DFT-r2SCAN run on FeNiAs [P4/nmm] finished: total magnetic moment per atom = 0.89 μ_B/atom